Calculated properties

Task: estimate the scalar-relativistic r2SCAN result for an isolated system of one neutral molybdenum atom and one neutral antimony atom (lowest-energy state found, classical scattering from the repulsive branch, as a function of c.m. collision energy) (remark: not checked against measurements).
Answer: momentum-transfer cross section at 100 eV 5.49 Å², momentum-transfer cross section at 300 eV 3.43 Å², momentum-transfer cross section at 1000 eV 1.89 Å² and momentum-transfer cross section at 3000 eV 1.03 Å²

Q: What does scalar-relativistic MP2 give for an isolated system of one neutral rubidium atom and one neutral xenon atom (lowest-energy state found, classical scattering from the repulsive branch, as a function of c.m. collision energy) (remark: not checked against measurements)?
A: The momentum-transfer cross section at 100 eV is 6.22 Å², the momentum-transfer cross section at 300 eV is 3.62 Å², the momentum-transfer cross section at 1000 eV is 1.90 Å² and the momentum-transfer cross section at 3000 eV is 0.993 Å².

Task: estimate the scalar-relativistic r2SCAN result for an isolated neutral Fe–Fe atom pair (lowest-energy state found, classical scattering from the repulsive branch, as a function of c.m. collision energy) (remark: not checked against measurements).
Answer: momentum-transfer cross section at 100 eV 2.89 Å², momentum-transfer cross section at 300 eV 1.84 Å², momentum-transfer cross section at 1000 eV 1.02 Å² and momentum-transfer cross section at 3000 eV 0.540 Å²

Q: What does scalar-relativistic PBE0 give for an isolated system of one neutral cobalt atom and one neutral niobium atom (lowest-energy state found, classical scattering from the repulsive branch, as a function of c.m. collision energy) (remark: not checked against measurements)?
A: The momentum-transfer cross section at 100 eV is 3.56 Å², the momentum-transfer cross section at 300 eV is 2.33 Å², the momentum-transfer cross section at 1000 eV is 1.35 Å² and the momentum-transfer cross section at 3000 eV is 0.717 Å².

Task: estimate the scalar-relativistic PBE0 result for an isolated system of one neutral cobalt atom and one neutral tungsten atom (lowest-energy state found, classical scattering from the repulsive branch, as a function of c.m. collision energy) (remark: not checked against measurements).
Answer: momentum-transfer cross section at 100 eV 3.89 Å², momentum-transfer cross section at 300 eV 2.60 Å², momentum-transfer cross section at 1000 eV 1.54 Å² and momentum-transfer cross section at 3000 eV 0.867 Å²

Task: estimate the scalar-relativistic MP2 result for an isolated system of one neutral aluminum atom and one neutral strontium atom (lowest-energy state found, classical scattering from the repulsive branch, as a function of c.m. collision energy) (remark: not checked against measurements).
Answer: momentum-transfer cross section at 100 eV 3.98 Å², momentum-transfer cross section at 300 eV 2.16 Å², momentum-transfer cross section at 1000 eV 1.03 Å² and momentum-transfer cross section at 3000 eV 0.474 Å²

Q: What does scalar-relativistic ωB97M-V give for an isolated system of one neutral niobium atom and one neutral palladium atom (lowest-energy state found, classical scattering from the repulsive branch, as a function of c.m. collision energy) (remark: not checked against measurements)?
A: The momentum-transfer cross section at 100 eV is 4.58 Å², the momentum-transfer cross section at 300 eV is 3.04 Å², the momentum-transfer cross section at 1000 eV is 1.78 Å² and the momentum-transfer cross section at 3000 eV is 0.956 Å².

Task: estimate the scalar-relativistic LDA result for an isolated system of one neutral oxygen atom and one neutral indium atom (lowest-energy state found, classical scattering from the repulsive branch, as a function of c.m. collision energy) (remark: not checked against measurements).
Answer: momentum-transfer cross section at 100 eV 2.93 Å², momentum-transfer cross section at 300 eV 1.73 Å², momentum-transfer cross section at 1000 eV 0.870 Å² and momentum-transfer cross section at 3000 eV 0.397 Å²

Task: estimate the scalar-relativistic ωB97M-V result for an isolated system of one neutral boron atom and one neutral cesium atom (lowest-energy state found, classical scattering from the repulsive branch, as a function of c.m. collision energy) (remark: not checked against measurements; the basis may hold a barely bound electron too tightly).
Answer: momentum-transfer cross section at 1000 eV 0.741 Å² and momentum-transfer cross section at 3000 eV 0.308 Å²

Task: estimate the scalar-relativistic CCSD(T) result for an isolated system of one neutral cadmium atom and one neutral tin atom (lowest-energy state found, classical scattering from the repulsive branch, as a function of c.m. collision energy) (remark: not checked against measurements).
Answer: momentum-transfer cross section at 100 eV 5.45 Å² and momentum-transfer cross section at 300 eV 3.58 Å²

Task: estimate the scalar-relativistic r2SCAN result for an isolated pair of neutral Ru and Bi atoms (lowest electronic state found, classical scattering by the repulsive part of the potential, by centre-of-mass energy) (remark: not checked against measurements).
Answer: momentum-transfer cross section at 100 eV 5.79 Å², momentum-transfer cross section at 300 eV 3.77 Å², momentum-transfer cross section at 1000 eV 2.15 Å² and momentum-transfer cross section at 3000 eV 1.21 Å²

Q: What does scalar-relativistic CCSD(T) give for an isolated system of one neutral argon atom and one neutral calcium atom (lowest-energy state found, classical scattering from the repulsive branch, as a function of c.m. collision energy) (remark: not checked against measurements)?
A: The momentum-transfer cross section at 100 eV is 3.78 Å², the momentum-transfer cross section at 300 eV is 2.06 Å², the momentum-transfer cross section at 1000 eV is 0.934 Å² and the momentum-transfer cross section at 3000 eV is 0.405 Å².

Q: What does scalar-relativistic LDA give for an isolated system of one neutral gallium atom and one neutral krypton atom (lowest-energy state found, classical scattering from the repulsive branch, as a function of c.m. collision energy) (remark: not checked against measurements)?
A: The momentum-transfer cross section at 100 eV is 4.12 Å², the momentum-transfer cross section at 300 eV is 2.49 Å², the momentum-transfer cross section at 1000 eV is 1.38 Å² and the momentum-transfer cross section at 3000 eV is 0.720 Å².

Q: What does scalar-relativistic MP2 give for an isolated pair of neutral Al and W atoms (lowest electronic state found, classical scattering by the repulsive part of the potential, by centre-of-mass energy) (remark: not checked against measurements)?
A: The momentum-transfer cross section at 100 eV is 3.90 Å² and the momentum-transfer cross section at 300 eV is 2.36 Å².

Task: estimate the scalar-relativistic LDA result for an isolated system of one neutral beryllium atom and one neutral potassium atom (lowest-energy state found, classical scattering from the repulsive branch, as a function of c.m. collision energy) (remark: not checked against measurements).
Answer: momentum-transfer cross section at 100 eV 1.97 Å², momentum-transfer cross section at 300 eV 0.908 Å², momentum-transfer cross section at 1000 eV 0.347 Å² and momentum-transfer cross section at 3000 eV 0.122 Å²

Q: What does scalar-relativistic r2SCAN give for an isolated pair of neutral N and Ca atoms (lowest electronic state found, classical scattering by the repulsive part of the potential, by centre-of-mass energy) (remark: not checked against measurements; the basis may hold a barely bound electron too tightly)?
A: The momentum-transfer cross section at 300 eV is 1.17 Å², the momentum-transfer cross section at 1000 eV is 0.511 Å² and the momentum-transfer cross section at 3000 eV is 0.202 Å².

Q: What does scalar-relativistic CCSD(T) give for an isolated system of one neutral cobalt atom and one neutral ruthenium atom (lowest-energy state found, classical scattering from the repulsive branch, as a function of c.m. collision energy) (remark: not checked against measurements; less sure, as one determinant describes the pair poorly)?
A: The momentum-transfer cross section at 100 eV is 3.65 Å², the momentum-transfer cross section at 300 eV is 2.38 Å², the momentum-transfer cross section at 1000 eV is 1.37 Å² and the momentum-transfer cross section at 3000 eV is 0.741 Å².

Task: estimate the scalar-relativistic LDA result for an isolated system of one neutral iron atom and one neutral copper atom (lowest-energy state found, classical scattering from the repulsive branch, as a function of c.m. collision energy) (remark: not checked against measurements).
Answer: momentum-transfer cross section at 100 eV 3.22 Å², momentum-transfer cross section at 300 eV 2.00 Å², momentum-transfer cross section at 1000 eV 1.06 Å² and momentum-transfer cross section at 3000 eV 0.565 Å²

Task: estimate the scalar-relativistic LDA result for an isolated system of one neutral nitrogen atom and one neutral indium atom (lowest-energy state found, classical scattering from the repulsive branch, as a function of c.m. collision energy) (remark: not checked against measurements).
Answer: momentum-transfer cross section at 100 eV 2.75 Å², momentum-transfer cross section at 300 eV 1.62 Å², momentum-transfer cross section at 1000 eV 0.808 Å² and momentum-transfer cross section at 3000 eV 0.361 Å²

Q: What does scalar-relativistic MP2 give for an isolated pair of neutral Br and Rb atoms (lowest electronic state found, classical scattering by the repulsive part of the potential, by centre-of-mass energy) (remark: not checked against measurements)?
A: The momentum-transfer cross section at 100 eV is 4.93 Å², the momentum-transfer cross section at 300 eV is 2.90 Å² and the momentum-transfer cross section at 1000 eV is 1.50 Å².

Q: What does scalar-relativistic MP2 give for an isolated system of one neutral fluorine atom and one neutral tellurium atom (lowest-energy state found, classical scattering from the repulsive branch, as a function of c.m. collision energy) (remark: not checked against measurements)?
A: The momentum-transfer cross section at 100 eV is 3.24 Å², the momentum-transfer cross section at 300 eV is 1.98 Å², the momentum-transfer cross section at 1000 eV is 0.969 Å² and the momentum-transfer cross section at 3000 eV is 0.450 Å².

Task: estimate the scalar-relativistic PBE0 result for an isolated pair of neutral Ca and Zr atoms (lowest electronic state found, classical scattering by the repulsive part of the potential, by centre-of-mass energy) (remark: not checked against measurements).
Answer: momentum-transfer cross section at 100 eV 4.16 Å², momentum-transfer cross section at 300 eV 2.51 Å², momentum-transfer cross section at 1000 eV 1.29 Å² and momentum-transfer cross section at 3000 eV 0.620 Å²

Q: What does scalar-relativistic PBE0 give for an isolated pair of neutral Cr and Tc atoms (lowest electronic state found, classical scattering by the repulsive part of the potential, by centre-of-mass energy) (remark: not checked against measurements)?
A: The momentum-transfer cross section at 100 eV is 3.51 Å², the momentum-transfer cross section at 300 eV is 2.31 Å², the momentum-transfer cross section at 1000 eV is 1.34 Å² and the momentum-transfer cross section at 3000 eV is 0.700 Å².

Task: estimate the scalar-relativistic LDA result for an isolated system of one neutral selenium atom and one neutral silver atom (lowest-energy state found, classical scattering from the repulsive branch, as a function of c.m. collision energy) (remark: not checked against measurements).
Answer: momentum-transfer cross section at 100 eV 4.45 Å², momentum-transfer cross section at 300 eV 2.92 Å², momentum-transfer cross section at 1000 eV 1.63 Å² and momentum-transfer cross section at 3000 eV 0.855 Å²